Computed values

- BiRuO<sub>3</sub> (R3c), uniaxial [0001] strain of -1.5%: r2SCAN+rVV10 theoretical energy band gap 0.00 eV
- Cd<sub>2</sub>SSe (P3m1): r²SCAN theoretical energy band gap 1.11 eV